First-principles data

DD-r2SCAN gives palladium replacing hafnium (PdHf) in baddeleyite-type hafnia (net magnetization 1 μB (q = -1), 0 μB (q = -2), metastable geometry for q = -2) (remark: a lower electronic state was found; the host also self-traps holes; such values missed their lab check) a 0 K emission peak width (FWHM) for capture of a VBM hole by the -2 charge state of 0.52 eV.